DFT results

Compound	Theory	Activation energy (Ea) relative to the adsorbed reactant state [eV]	Transition-state level on the energy profile, with the gas-phase reactant as zero [eV]
CH3NH2* dissociation into CH3* and NH2* on Mo(111)	RPBE//rev-vdW-DF2	1.76	1.04